Task: estimate the DFT-LDA result for a neutral missing Pt atom (v(Pt)) (site 3 of 3) in orthorhombic Pd1 Pt3 Si2 (C222) (supercell of 24 atoms).
Answer: density of states within about 0.4 eV of the Fermi level 0.346 states/eV per atom